{"formula": "monoclinic IrPSeS3", "sg": "C2/m", "xc": "r²SCAN+rVV10 shifted to the HSE06 gap", "n(589 nm, E ⊥ ab)": 2.61, "refractive index n_b at 589 nm": 3.33, "a-axis refractive index at 589 nm": 3.47}
{"formula": "monoclinic Ba(SeH)I", "sg": "C2/m", "xc": "r²SCAN+rVV10 shifted to the HSE06 gap", "refractive index at 589 nm in a direction 49° from the a axis": 1.95, "refractive index n_b at 589 nm": 1.96, "refractive index at 589 nm at 35° to the c axis": 1.98}
{"formula": "trigonal CsErMnBr6", "sg": "P312", "xc": "r²SCAN+U+rVV10 shifted to the HSE06 gap", "refractive index at 589 nm (E ⊥ c)": 1.78, "refractive index along the c axis at 589 nm": 1.77}
{"formula": "C14H21NO2S", "sg": "P1", "xc": "r²SCAN+rVV10 shifted to the HSE06 gap", "refractive index at 589 nm at 46° to the c axis": 1.58, "refractive index at 589 nm in a direction 29° from the a axis": 1.72, "index of refraction at 39° to the b-axis for a wavelength of 589 nm": 1.76}